Computed values

When monoclinic C8H7NS (space group P2_1) is calculated with r2SCAN+rVV10, the E(VB) − E(VB−1) is 0.00 eV.
When tetragonal CdCa3S4 (space group P4/mmm) is calculated with r²SCAN, the E(VB) − E(VB−1) is 0.40 eV.
When PtS2Cl8 (space group P21/c) is calculated with r2SCAN+rVV10, the E(VB) − E(VB−1) is 0.00 eV.
We ran r²SCAN on monoclinic Y2SmNa3S6 (space group C2/m) and found that its E(VB) − E(VB−1) is 0.00 eV.
We ran r2SCAN+rVV10 on C14H14N2O6Sn (space group C2/c) and found that its E(VB) − E(VB−1) is 0.00 eV.
When trigonal ordered Ge0.25Si0.75O2 (space group P3_221) is calculated with r²SCAN, the E(VB) − E(VB−1) is 0.00 eV.
We ran r²SCAN on tetragonal Bi2PtFeZr2 (space group I-42d) and found that its E(VB) − E(VB−1) is 0.00 eV.
When La2NTeF (space group I-4m2) is calculated with r²SCAN, the E(VB) − E(VB−1) is 0.00 eV.